- (11-20)-oriented anti-CdI2-type dititanium monoxide surface, 6.0 Å thin film: PBE ⟨dNN⟩ 2.026 Å, distance between the top and bottom atomic planes of the slab 4.273 Å, smallest interatomic separation 1.980 Å
- ordered Hf0.5Zr0.5S2 in P2/m, No. 10, 2D slab, 2L: vdW-DF-cx ionization potential 6.3 eV
- WGeSi in Amm2, No. 38, In-for-Ge substitution (In_Ge) (next to 5 Ge and 5 W), sublattice concentration 1/8: PW91 (remark: doubtful: it includes the strain energy of another functional's geometry) substitutional energy 1.1 eV
- (111)-oriented Cu3Au-type Pt3Zn surface, 6.7 Å thin film: r2SCAN+rVV10 density of electronic states g(E) within roughly 0.2 eV on either side of the Fermi level 0.903 states/eV per atom